DFT (LDA) run on cubic niobium ruthenium phosphide NbRuP (F-43m) finished: frequency of the lowest Γ-point optical mode (negative values denote imaginary frequencies) = 249.8 1/cm